Computed values

a-InGaZnO₄ at a low density of 5.24 g/cm³, O atom (bonded to 2 Ga and 1 Zn; 3.54 Å from the defect) at an O vacancy holding one H (charge -1; as H on metal; the missing O was bonded to 1 In and 2 Zn; nearest metals Zn at 1.9 Å, In at 2.4 Å, Zn at 2.8 Å, Ga at 3.2 Å and Ga at 3.4 Å)
functional: HSE06 on r2SCAN geometries
remark: such values missed their lab check; a learned potential made the glass; metals trap two of the electrons, and in HSE06 such forms are almost never as stable as charge +1
¹⁷O quadrupolar coupling constant C_Q: 5.58 MHz